When an ultrathin sheet of niobium(IV) selenide (both in-plane lattice constants changed by +0.5%) is calculated with GFN1-xTB (tight binding), the density of states within about 0.2 eV of the Fermi energy is 1.597 states/eV per atom, the E_strained − E_unstrained is 0.359 meV/atom and the avg. in-plane σ2D (tension > 0) is 0.285 N/m.

When orthorhombic TaCrS4 (#65) (-1.5% uniaxial strain parallel to [010]) is calculated with DFT-PBEsol, the density of states within about 0.2 eV of the Fermi energy is 0.418 states/eV per atom, the spin polarization around the Fermi energy is 34.70 %, the largest on-site spin moment is 2.376 μ_B, the E_strained − E_unstrained is 2.665 meV/atom and the stress along the uniaxial loading direction (positive for tension) is -3.022 GPa.

We ran DFT-PBEsol on C11b AlCr2 (#139) (uniaxial [110] strain of +2%, laterally clamped) and found that its density of states within about 0.2 eV of the Fermi energy is 0.852 states/eV per atom, its average vF is 2.700 10⁵ m/s, its E_strained − E_unstrained is 5.654 meV/atom and its stress along the uniaxial loading direction (positive for tension) is 7.267 GPa.

We ran DFT-PBE on tetragonal AgAsO2 (#99) (under an applied pressure of 1.5 GPa) (remark: doubtful) and found that its density of states within about 0.2 eV of the Fermi energy is 0.106 states/eV per atom.

When an ultrathin sheet of ReMo2S3Se3 (both in-plane lattice constants changed by -0.75%) is calculated with r2SCAN+rVV10 (remark: doubtful: the average over energy may be far from the value at the Fermi level itself, and can even change the other way), the density of states within about 0.2 eV of the Fermi energy is 0.572 states/eV per atom.

We ran DFT-r2SCAN on MnVP2 (P-3m1) and found that its density of states within about 0.2 eV of the Fermi energy is 0.513 states/eV per atom, its average vF is 3.049 10⁵ m/s, its spin polarization around the Fermi energy is -22.97 % and its largest on-site spin moment is 2.590 μ_B.

Experiment gives FeNi3 (Cu3Au type, Pm-3m) an ordered moment of 2.97 μB (for Fe, ordered, neutron diffraction). When rhombohedral FeNi3 (#166) is calculated with DFT (LDA), the density of states within about 0.2 eV of the Fermi energy is 1.339 states/eV per atom, the average vF is 2.457 10⁵ m/s, the spin polarization around the Fermi energy is -62.81 % and the largest on-site spin moment is 2.363 μ_B.

When hexagonal WZr2C (#194) is calculated with DFT-PBE, the density of states within about 0.2 eV of the Fermi energy is 0.889 states/eV per atom.